Computed values

Formula  Symmetry  Theory  net spin moment [μ_B/atom]
V$_2$CrO$_3$F$_3$  P2$_1$  PBE+U  0.78